Q: What does DFT-LDA give for monoclinic MgZnO2 [Cm, monoclinic]?
A: The relative energy vs. Pm ordering is 0.427 meV/atom.

Q: What does r2SCAN meta-GGA give for Mo2Se3Te [P-1] (P-1 order with 46% unlike pairs) (remark: doubtful: it includes the strain energy of another functional's geometry)?
A: The relative energy vs. Pm ordering is 39.60 meV/atom.